DFT results

formula; system; method; remark; log10 of the site-normalised net rate (s⁻¹) at 150 °C, parallel reactions not considered; log10 of the site-normalised net rate (s⁻¹) at 250 °C, parallel reactions not considered; log10 of the site-normalised net rate (s⁻¹) at 350 °C, parallel reactions not considered
methylated amorphous SiO2 (a model of SiOCH), with 2.8 Si-CH3 and 1.4 OH per nm²; "reaction O-H* + Ru(EtCp)(NC4H4) → O-Ru(EtCp)* + pyrrole (Ru(EtCp)(NC4H4) = (ethylcyclopentadienyl)(pyrrolyl)ruthenium) at a full inhibitor layer of bis(dimethylamino)dimethylsilane (bound by SiMe2(NMe2)2 + H* → SiC4H12N* + C2H7N; 0.7 per nm²), 1.45 nm² cell, gas at 10 Pa"; transition-state theory on optB88-vdW//r2SCAN+rVV10; "not checked against measurements; from a constrained structure, not a true saddle; one patch of a glass that a learned potential made; the slab may have a lower form; the true top may be higher; with estimated vibrations"; -8.5; -6.3; -4.9